With DFT-PBEsol, we obtain for CeLaB6C6 [R3m] a ΔEf of -0.09 eV atom⁻¹.

Calculations on CaSrK5P3 [I-4m2] with DFT-PBEsol (remark: doubtful: it includes the strain energy of another functional's geometry) yield a ΔEf of -0.50 eV atom⁻¹.

With DFT-PBE, we obtain for W2CsN6 [Fd-3m] a ΔEf of 0.55 eV atom⁻¹.

With DFT (r2SCAN), we obtain for Sc3BAl2N6 [Amm2] a ΔEf of -1.31 eV atom⁻¹.

Calculations on Sn3Ag6Au5 [P3m1] with SevenNet-0 (machine-learned potential) yield a ΔEf of 0.04 eV atom⁻¹.

Calculations on NbLaSr2O6 [P4/mmm] with AM05 (remark: doubtful: it includes the strain energy of another functional's geometry) yield a ΔEf of -2.83 eV atom⁻¹.

Calculations on Pt2TiLi [Fm-3m] with DFT-PBEsol yield a ΔEf of -0.80 eV atom⁻¹.

Calculations on Nb2MgCaP4 [P4/mmm] with DFT-PBE yield a ΔEf of -0.62 eV atom⁻¹.